r2SCAN run on S diffusion along the Σ11 (332)[1-10] symmetric tilt grain boundary in fcc Cu (remark: this method missed its lab check) finished: migration energy of the S–vacancy pair on Cu sites along [1-10] = 0.85 eV, migration energy of the S–vacancy pair on Cu sites along [11-3] = 1.03 eV, activation energy for migration of the S interstitial or interstitialcy along [1-10] = 0.63 eV, activation energy for migration of the S interstitial or interstitialcy along [11-3] = 1.65 eV